Compound & System & Theory & Remark & Shortest adsorbate–surface F–La distance [Å] & Shortest adsorbate–surface Si–O distance [Å] & Shortest H···F hydrogen-bond distance (surface O-H donor) [Å] & Largest change in Si–F bond distance upon adsorption [Å] \\
\hline
SiF4 adsorbed on hydroxylated hexagonal La2O3(0001), with 10.0 OH per nm² & coverage 0.83 per nm², intact & r2SCAN+rVV10 & one of several forms of this termination; the surface is metastable, as it has a lower form; a bond of the surface opens & 2.65 & 1.63 & 2.20 & 0.191 \\